formula	space group	method	remark	result	measured
Mn2GaO6	Pbcn	r²SCAN	-	incompressibility 219 GPa	-
In7GeCAs7S32 (100) surface	P1	r²SCAN+rVV10	may be polar	surface energy σ 0.43 J m-2	-
Mo8ReS15	Cm	r²SCAN+rVV10	-	largest site-resolved magnetic moment 2.23 Bohr magnetons; net magnetization 0.00 T; E(lowest non-FM order) − E(FM) -37 meV per magnetic atom	-
ScGa15N16	I-43m	HSE06	-	net spin moment 0.00 μ_B/atom	-
CuTe	P-3m1	r²SCAN+rVV10	-	mass density 6.76 g/cm3; decomposition energy (negative if stable) 8 meV/atom; energy of cohesion 3.38 eV/atom; DOS at the Fermi level 0.52 per eV per atom	CuTe (Pmmn): cohesive energy 578 kJ/mol (heats of formation); CuTe (orthorhombic, Pmmn): density 7.09 g/cm³ (298 K)
Sc6Ni2Pd5Al16	I4/mmm	r²SCAN	-	shear modulus 70 GPa; E 177 GPa	-
Ag2Te2Se (20-1) surface	R-3m	r²SCAN+rVV10	-	electron work function 5.30 eV	-
NaSb4I12Br7Cl24	P1	rev-vdW-DF2	-	mass density 3.60 g/cm3; decomposition energy (negative if stable) 36 meV/atom	-